Calculated properties

α-cristobalite SiO2(101) with 4.9 single silanols per nm², band of the Si-O stretch of OH bonded to Hf and Si (one mode per cell) at the reacting site after the step O-HfBr3* + H → O-HfBr2* + HBr (earlier: HfBr4 binds at O-H and loses Br as HBr), 1.6 nm² cell
functional: rev-vdW-DF2
remark: the product may have lower forms
d_avg of the bonds involved in the stretching mode: 1.695 angstrom